r2SCAN+rVV10 run on 5-atom silver cluster on an unsupported MoS₂ monolayer with one out of 16 upper-layer S atoms missing, lowest-energy flat-lying configuration (remark: the flat form isn't level) finished: minimum intra-cluster Ag-Ag bond length = 2.68 Å, shortest distance to a surface S atom = 2.65 Å, net Bader charge of the cluster = 0.72 e, total Hirshfeld spin moment of the cluster = 0.7 μB, cluster–support adhesion energy, E_adh (gas-phase cluster fixed in the adsorbed geometry as reference, positive for binding) = 3.76 eV
r2SCAN + Boltzmann transport run on L10 TiAl(111) with one adsorbed N atom per cell, cell cross-section parallel to the surface: 111 Å² (remark: this method missed its lab check on pure metals) finished: degree of diffuse electron scattering, 1 - p (0 when purely specular) = 0.880, ⟨Δρ·d⟩ per surface, average over current directions, thick film = 16.05 μΩ cm nm, excess resistivity × film thickness per surface, thick-film limit, for current flow along [1-10] = 12.48 μΩ cm nm, excess resistivity × film thickness per surface, thick-film limit, for current flow along [11-2] = 19.62 μΩ cm nm, effective diffuse-scattering area per defect = 6.0 Å², Δ(ρt) relative to the clean surface, per defect per nm² = 1.09 μΩ cm nm
DFT-LDA run on tetragonal (P42/nmc) HfO2 with La on 12.5% of the cation sites and compensating vacancies on 3.12% of the O sites, with the dopants clustered on neighbouring sites, Hf₂₈La₄O₆₂ supercell, zero stress (remark: not checked against measurements; the tetragonal cell is distorted, and is tetragonal only on average) finished: mean optical dielectric constant = 5.08
r2SCAN meta-GGA run on amorphous In-Ga-Zn oxide (In:Ga:Zn = 2:1:2), O atom (neighbours In at 2.09 Å (which has 5 O), In at 2.12 Å (4 O), In at 2.23 Å (6 O), In at 2.47 Å (7 O); 2.52 Å from the defect) at an O vacancy (charge 0; the missing O was bonded to 3 In; nearest metals In at 1.8 Å, In at 1.9 Å, In at 2.5 Å, In at 3.2 Å and Zn at 3.5 Å) (remark: not checked against measurements; a learned potential made the glass; with the core hole its sign may differ) finished: initial-state contribution to the O 1s binding energy shift from the average over O atoms in the defect-free film = 0.53 eV, defect-induced initial-state shift in the O 1s binding energy of the same atom = 0.35 eV
r2SCAN meta-GGA run on polar orthorhombic (Pca21) HfO2 with Be on 6.25% of the cation sites and compensating vacancies on 3.12% of the O sites, stress-free, one quasi-random Hf30Be2O62 cell, uniform polarization reversal with oxygen crossing the cation planes, through Pbcm (remark: the same calculation in r2SCAN+rVV10 missed its lab check; real films switch at far lower fields) finished: intrinsic coercive field from max. dE/dP along the path, forward switching = 23.5 MV/cm, backward intrinsic coercive field (maximum-slope estimate from the switching path) = 15.9 MV/cm
r2SCAN+rVV10 with HSE06 band edges run on Ge₄Se₃S [#2], C atom occupying a Ge lattice site (CGe), ordered alloy, Wyckoff position 2i, coordinated by 3 Se at an average distance of 2.55 Å (remark: such peaks were too low in GaN) finished: emission peak energy for radiative electron capture in charge state +1 = 0.48 eV
r2SCAN with HSE06 band edges run on zinc-blende boron phosphide, interstitial Ta (Taᵢ), under the most favourable growth conditions for the dopant, Δμ_Ta = -1.48 eV relative to the elemental phase (remark: a lower state may be missing; the defect may not keep this charge in a larger cell; an unsure finite-size correction; not checked against measurements) finished: formation energy at the VBM for charge state +3 = 7.63 eV
PBEsol on r2SCAN geometries run on amorphous HfO₂ sandwiched between TiN(001) electrodes, model's only O atom bonded to four Hf and one Ti in the amorphous HfO2 in a stack (remark: atoms' shifts narrowly missed their lab check; one small model of the interface; the stack has a lower, rebuilt form; the shift's zero is unsure by a few tenths of an eV) finished: initial-state O 1s binding-energy shift (relative to the mean line 3 to 5.5 Å from the metal in the amorphous HfO2) = 0.25 eV
HSE06 ΔSCF on r2SCAN+rVV10 geometries run on β-Si3N4(0001) with 6.0 NH2 and 6.0 NH per nm², C atom (bonded to H and 2 C) of intact adsorbed hexafluoroacetylacetone (enol), coverage 0.67 per nm² (remark: its lab check passed, but had no case like this; at best metastable, as a reacted form is lower) finished: C 1s BE (vs. E_vac of the adsorbate-free surface, one-point calibration to experiment) = 287.74 eV
r2SCAN meta-GGA run on InGaZnO₄ in a low-density amorphous state at 5.53 g/cm³, In atom (bonded to 5 O; 3.31 Å from the defect) at interstitial H (charge -1; as a hydroxyl; nearest metals Zn at 2.4 Å, Zn at 2.6 Å, In at 2.8 Å, Zn at 3.2 Å and In at 3.3 Å) (remark: such values missed their lab check, which had only other elements; a learned potential made the glass; metals trap two of the electrons, and in HSE06 such forms are almost never as stable as charge +1) finished: ¹¹⁵In NMR quadrupolar coupling parameter C_Q = -168 MHz, quadrupole asymmetry parameter η = 0.72
ωB97M-V/SMD//B3LYP-D4 run on aqueous silicon–hydrogen bond oxidation in the SiH(SiH₃)₂–H cluster model of Si with HO₂⁻ as the oxidant, 3 extra explicit H2O, [etchant] = 1 M, multistep oxidation pathway (remark: this method missed its lab check; probably too high, as this functional overestimates saddles with a long O-O bond) finished: second transition-state free energy at 25 °C for oxygen–hydrogen bond formation with hydrogen transfer and cleavage of the Si–H and O–O bonds, referenced to infinitely separated reactants = 85.5 kJ mol⁻¹
ωB97M(2)//PBE0-D3(BJ) run on the gas-phase reaction BiMe2(SH) → BiMe2 + SH (remark: not checked against measurements) finished: enthalpy of bond dissociation at 298 K = 248.8 kJ mol⁻¹